When Sn2VMn3O8 (space group C2/m) is calculated with DFT-r2SCAN, the magnetization M is 0.20 μB/atom. When WCoGe (space group P-62m) is calculated with DFT-PBEsol (remark: doubtful), the magnetization M is 0.23 μB/atom. We ran DFT-PBE on EuPbTe2 (space group R-3m) (+1.6% uniaxial strain along [0001], other dimensions held) and found that its magnetization M is 1.75 μB/atom. We ran DFT-PBE on LuCeSn6 (space group P4/mmm) and found that its magnetization M is 0.10 μB/atom. We ran DFT-HSE06 on FeTe (space group P63/mmc) (remark: not the ground state) and found that its magnetization M is 0.00 μB/atom. We ran PBE+U on Eu6Ni16Si7 (space group Fm-3m) and found that its magnetization M is 1.53 μB/atom. When Y2CoOsO7 (space group Imma) is calculated with PBE+U, the magnetization M is 0.09 μB/atom. When CdNiO2 (space group R-3m) (-1.2% biaxial strain in the (0001) plane) is calculated with LDA (VWN)+U, the magnetization M is 0.00 μB/atom.